Q: What does DFT (r2SCAN) give for a neutral N vacancy in NaTaN2 [R-3m] (28-atom cell)?
A: The calculated maximum bandgap in the neighbourhood of the Fermi energy is 1.565 eV and the calculated energy gap between occupied and unoccupied states is 0.000 eV.

Q: What does MACE-MPA-0 (machine-learned potential) give for In4SbP3 [P-43m]?
A: The H_V (empirical estimate) is 3.508 GPa, the aggregate compressional wave velocity V_P is 4.300 km/s, the transverse acoustic velocity v_T in polycrystalline form is 2.189 km/s and the Θ_D (elastic) is 238.1 K.

Task: estimate the PBE0@PBE result for Ca substituting for Na in elpasolite Cs2NaLaCl6 [Fm-3m] (1 in 4) (remark: doubtful: differences from other cells or methods may come from unequal k-meshes, smearings or other settings).
Answer: total spin moment m_s of the cell 0.985 μ_B and maximum site-projected spin moment 0.077 μ_B

Task: estimate the DFT (LDA) result for K4Li2AsP [Amm2].
Answer: hole effective mass (harmonic mean over directions) 2.400 m₀, alloy formation enthalpy from the Cmcm parent compounds K2LiAs and K2LiP 0.417 meV atom⁻¹ and maximum phonon frequency at Γ (simulation cell) 531.4 1/cm

Task: estimate the DFT (LDA) result for 2H-WSSe [P63mc] (remark: doubtful: it includes the strain energy of another functional's geometry).
Answer: formation energy from the elements -0.80 eV/atom

Task: estimate the PET-MAD-S 1.6 (machine-learned potential) result for YSc5N6 [Cmmm].
Answer: G_Hill 155.7 GPa, Hill-averaged Young's modulus 364.2 GPa, ν (Hill average) 0.169, aggregate compressional wave velocity V_P 9.191 km/s, transverse acoustic velocity v_T in polycrystalline form 5.798 km/s and Θ_D (elastic) 832.5 K

Q: What does DFT-PBEsol give for a neutral missing germanium atom (v_Ge) in ordered Pt2Ge0.5Si0.5 [C2/m] (simulation box of 24 atoms)?
A: The N(E) within ~0.4 eV of E_F is 0.332 states/eV per atom.

Q: What does HSE06@PBE give for a (110) slab of 3C-silicon carbide (4.6 Å slab, dangling bonds saturated with H)?
A: The valence band maximum below the vacuum level is 5.88 eV.

Q: What does PBE0@PBE give for ordered Cd0.5Zn0.5Te [P3m1]?
A: The calculated direct gap E_g,dir is 2.127 eV.

Task: estimate the hybrid DFT (HSE06) result for a neutral missing nitrogen atom (v_N) (next to 1 Ge and 2 Si) in ordered Ge0.5Si2.5N4 [I-4] (simulation box of 28 atoms).
Answer: calculated maximum bandgap in the neighbourhood of the Fermi energy 1.640 eV, calculated energy gap between occupied and unoccupied states 1.170 eV, total spin moment m_s of the cell 1 μ_B and maximum site-projected spin moment 0.072 μ_B

Q: What does DFT-PBE give for the (001) surface of beta-TaNO [P21/c] (7.7 Å film)?
A: The electron affinity is 4.92 eV.

Task: estimate the optB88-vdW result for Bi substituting for Sn in TiSn2Se6 [P-3m1] (1 in 8) (remark: doubtful).
Answer: total spin moment m_s of the cell 0.226 μ_B and maximum site-projected spin moment 0.015 μ_B